DFT results

Formula, Symmetry, System, Functional, Remark, Result
Ru(0001)-(2×2) with 0.25 ML of O in hcp sites, -, "C atom (bonded to H, 2 C and Ru, and to Ru of the surface) of intact adsorbed Ru(EtCp)2, at a coverage of 0.99/nm²", r²SCAN ΔSCF on r²SCAN+rVV10 geometries, "its lab check passed, but had no case like this", "C 1s binding energy (referenced to the Fermi level, calibrated to one measured line) 284.45 eV"
cubic Y2O3, -, "Hf_Y defect, lowest-energy configuration for each charge state", DD-r²SCAN, the supercell may bias an open shell's anisotropy; not checked against measurements, "(dE_f/dε_∥)_min over orientations, (001) biaxial strain, tension positive, q = 0 44 meV/%; biaxial strain coefficient of the defect formation energy ((001) plane, tensile positive), highest value over all orientations, charge state 0 56 meV/%; lowest slope of formation energy vs. tensile strain among defect orientations, uniaxial stress along [110], charge 0 0 meV/%; dE_f/dε for uniaxial stress ∥ [110] (ε > 0 in tension, q = 0, max. over orientations) 42 meV/%"
"2-cation-layer CeO2(100) slab (fluorite, Fm-3m) in vacuum", -, pristine surface, r²SCAN+rVV10, not checked against measurements; it may have no barrier to the lower form; only metastable, ⟨q_Bader⟩ of cations in cation layer 1 (numbered from the higher-E_vac side) 2.31 e; ⟨q_Bader⟩ of cations in cation layer 2 (numbered from the higher-E_vac side) 2.30 e
reduced-density amorphous InGaZnO4 (ρ = 5.24 g cm⁻³), -, "O atom (bonded to 1 In, 1 Ga and 1 Zn; 3.78 Å from the defect) at interstitial H (charge +1; as a hydroxyl; nearest metals Zn at 2.7 Å, Zn at 2.7 Å, Zn at 2.7 Å, Zn at 3.5 Å and In at 3.8 Å)", r²SCAN, "not checked against measurements; a learned potential made the glass; without the cell's charged background, about 0.2 eV higher per unit of positive charge; with the core hole its sign may differ", "initial-state contribution to the O 1s binding energy shift from the average over O atoms in the defect-free film -0.36 eV; ΔE_B(O 1s, initial state) with respect to the same site in the defect-free cell -0.13 eV"
Ta2O5 in non-crystalline form, -, "reaction Ta-O + H2O → Ta-OH + H-O of one molecule with one Ta-O bond, attack on the Ta of an TaO5 unit at one 1.85 Å bond chosen for a low saddle point, leaving O shared by 2 Ta with a bridging angle of 134°", r²SCAN on r²SCAN+rVV10 geometries, the same calculation in r2SCAN+rVV10 missed its lab check on reaction energies; a learned potential made the glass; other bonds change too; the search is unsure in glasses with a metal; the attacked bond doesn't fully break, "ΔE_rxn (vs. free molecule + empty glass, negative = favourable) -0.62 eV"
Cd, #194, "coherent (10-11) twin boundary, after in-plane rigid-body translation from the ideal configuration", RPBE on r²SCAN geometries, "not checked against measurements; the crystal is soft or unstable, so it depends on the cell's height", fault energy per unit area 68.1 mJ/m²
methylated amorphous SiO2 with 2.8 × 10¹⁴ Si-CH3/cm² and 1.4 × 10¹⁴ OH/cm² (SiOCH model), -, "bis(tert-butylimido)bis(dimethylamido)molybdenum adsorbed, in-plane cell area 1.45 nm², pressure of the gas 10 Pa", transition-state theory on rev-vdW-DF2//r²SCAN+rVV10, not checked against measurements; one patch of a glass that a learned potential made; the slab may have a lower form, "log10 θ_eq of the intact molecule at 250 °C, neglecting reactions -7.7"
a-InGaZnO (In:Ga:Zn = 5:1:6), -, "Zn atom (bonded to 4 O; 3.33 Å from the defect) at an O vacancy holding two H (charge +2; as one H on metal and a hydroxyl; the missing O was bonded to 1 In, 1 Ga and 1 Zn; nearest metals Zn at 1.7 Å, Ga at 2.0 Å, In at 2.8 Å, Zn at 3.3 Å and Zn at 3.3 Å)", r²SCAN, "not checked against measurements; a learned potential made the glass; without the cell's charged background, about 0.2 eV higher per unit of positive charge; with the core hole its sign may differ", "initial-state contribution to the Zn 1s binding energy shift from the average over Zn atoms in the defect-free film -0.14 eV; ΔE_B(Zn 1s, initial state) with respect to the same site in the defect-free cell -0.25 eV"
a-InGaZnO (In:Ga:Zn = 1:3:6), -, "O atom (bonded to 1 In, 1 Ga and 1 Zn; 3.53 Å from the defect) at an O vacancy holding one H (charge +1; as H on metal; the missing O was bonded to 1 In, 1 Ga and 1 Zn; nearest metals Ga at 2.0 Å, Zn at 2.3 Å, In at 2.7 Å, Zn at 3.3 Å and Zn at 3.5 Å)", HSE06 on r²SCAN geometries, such values missed their lab check; a learned potential made the glass; includes a lasting rearrangement of the glass, nuclear quadrupole coupling constant C_Q of ¹⁷O 5.40 MHz
periclase (MgO), -, "Sr_Mg defect, BTE-RTA at 300 K, neutral defect density of 1e20 cm^-3", r²SCAN + T-matrix and Boltzmann transport, this method missed its lab check, upper cutoff frequency for 50% of the cumulative phonon thermal conductivity 6.3 THz; phonon mean-free-path threshold below which 50% of heat conduction occurs 25 nm
zinc-blende GaAs, #216, "As_Ga defect, total magnetic moment 0 μB for q = +2 and 1 μB for q = +1", HISS, "from an extrapolated curve; such barriers missed their lab check, and real ones can be far lower", "electron capture barrier E_b (classical, CCD, initial charge state q = +2) 1.07 eV"
homogeneous gas-phase silylation step SiCl4 + SiHCl3 → Si2Cl6 + HCl, -, -, transition-state theory with Eckart tunneling on ωB97M-V//ωB97X-D3(BJ), not checked against measurements, log10 of the ratio of reaction rate to collision rate at 100 °C in the high-pressure limit -46.6; log10 of the ratio of reaction rate to collision rate at 200 °C in the high-pressure limit -37.8; log10 of the ratio of reaction rate to collision rate at 300 °C in the high-pressure limit -32.1; log10 of the ratio of reaction rate to collision rate at 400 °C in the high-pressure limit -28.0
"polar o-phase HfO2 with Ce on 6.25% of cation sites, the dopants occupying neighbouring cation planes one after another, perpendicular to the Pca2_1 c axis", -, "zero stress, Hf30Ce2O64 supercell, lowest-energy unconstrained polarization switching path found for 32 formula units", GGA-PBEsol, not checked against measurements, "energy barrier to polarisation reversal, ΔE_b 61.9 meV per formula unit"
the gas-phase dissociative electron attachment e⁻ + GaClBr2 → GaClBr + Br⁻, -, -, B2GP-PLYP-D3(BJ)//ωB97X-D3(BJ), not checked against measurements, thermochemical threshold at 0 K 0.28 eV
the reaction AlH(CH3)2F* → Al(CH3)2F* + H* on Al-terminated RuAl(100) precovered with 13.0 F per nm², -, 1.07 nm² cell, RPBE//rev-vdW-DF2, "the surface itself rearranges; the layer rearranges into a higher form than its reference, and a lower one may exist; no saddle, and the path may rise further; the top lies below the separated reactants or products", "top of the proposed energy profile, referenced to the adsorbed reactant 0.54 eV"
(0001)-oriented β-Si3N4 with surface concentrations of 6.0 × 10¹⁴ OH/cm² and 6.0 × 10¹⁴ NH/cm², -, "Hf atom (in Cl3Hf; bonded to 3 Cl, and to O of the surface) of the adsorbed product of the step O-H* + HfCl4 → O-HfCl3* + HCl, at a coverage of 0.67/nm²", r²SCAN on r²SCAN+rVV10 geometries, "the surface is metastable, as it has a lower form; the product may have lower forms", Hf Bader charge (ground state) 2.39 e
anatase-type TiO2 doped with 1 Ti-site V and 1 O-site N per 8 formula units, -, "lowest in energy of the configurations sampled, Cm structure relaxed to zero stress, undistorted anatase axes a ≤ b", r²SCAN+rVV10, this method missed its lab check, soft-mode frequency (E ∥ a) 259 cm-1; frequency of the soft mode polarized along b 173 cm-1; wavenumber of the soft transverse optical phonon polarised along c 295 cm-1; proportion of the ionic dielectric response along a arising from the soft phonon 0.75; fractional soft-mode contribution to ε_ion along b 0.15; soft-mode fraction of the ionic dielectric constant along c 0.29
reaction Mo(CH2CHCH2)(Cp)* → Mo(CH2CHCH2)* + (Cp)* on Mo(111), -, -, RPBE//rev-vdW-DF2, DFT didn't follow the whole path, E_a from the adsorbed reactant 0.94 eV
bare TiN(100), -, "pivalic acid adsorbed, 1.16 nm² cell", RPBE//r²SCAN+rVV10, not checked against measurements, "adsorption energy of the intact molecule, negative when bound -0.17 eV"
isolated Cr⁰–Ir⁰ atom pair, -, "lowest electronic state found, unrestricted calculation", scalar-relativistic LDA, unlike r2SCAN's, number of spin-up minus spin-down electrons with the atoms 0.5 Å apart 1
wurtzite GaN with Ca on 16.7% of the cation sites and Hf on 16.7% of the cation sites, -, "(0001) film at -2% biaxial strain, one quasi-random Ga32Ca8Hf8N48 cell", r²SCAN+rVV10, not checked against measurements, "κ_⊥ (static, perpendicular to c, fixed strain) 10.75; clamped static relative permittivity along the c axis 12.51"
appearance of Cl⁺ from gaseous HfCl3(NCO) under electron impact (co-products: HfCl2(NCO) + 2 e⁻), -, -, r²SCAN-D4//ωB97X-D3(BJ), not checked against measurements, thermochemical threshold at 0 K 18.31 eV
"Al bearing 2 N(CH3)2 ligands, adsorbed on the mixed Al–Co-terminated (110) facet of CoAl", -, -, optB88-vdW//rev-vdW-DF2, the same calculation in rev-vdW-DF2 missed its lab check, "E_f (vs. Al(s), CH4(g), NH3(g), H2(g)) 0.85 eV"
Al2O3, #167, "corundum structure, uniaxial strain perpendicular to (0001), in-plane lattice parameters fixed", r²SCAN, past the first instability in r2SCAN, true stress at 15% tensile strain 58.6 GPa; true stress at 18% tensile strain 63.4 GPa; true stress at 21% tensile strain 61.6 GPa